First-principles data

MgO (Fm-3m), (001) surface, 6.4 Å film
functional: DFT (PBE)
average nearest-neighbor distance: 2.113 angstrom
slab thickness between the outermost nuclei: 4.303 angstrom
shortest interatomic distance: 2.102 angstrom

CoCuSi2 (Pmc21)
functional: DFT-LDA
remark: doubtful: it includes the strain energy of another functional's geometry
formation energy from the elements: -0.33 eV atom⁻¹

SnSi2Ge3 (Imm2, no. 44)
functional: DFT-LDA
remark: doubtful: it includes the strain energy of another functional's geometry
formation energy from the elements: 0.06 eV atom⁻¹

zinc blende Si0.5Ge0.5, (110)-oriented surface, slab thickness 7.9 Å, H-passivated
functional: r2SCAN meta-GGA
ionization potential: 4.70 eV